formula & case & functional & remark & transition state energy E$_{TS}$ (referenced to the free gas and pristine glass) [eV] & energy barrier relative to the most stable pre-reaction complex at the bond [eV] \\
\hline
SiO$_{2}$ (amorphous) & reaction Si-O + NH3 → Si-NH2 + H-O of one molecule with one Si-O bond, site selected as typical, Si–O distance 1.63 Å, first shell of 4 O for the attacked Si and 2 Si for the leaving O, Si–O–Si = 125° & PBE0-D3(BJ) on r2SCAN+rVV10 geometries & barely checked against measurements; a learned potential made the glass; probably about 0.2 eV too low, to judge by coupled cluster on molecules & 1.80 & 2.06 \\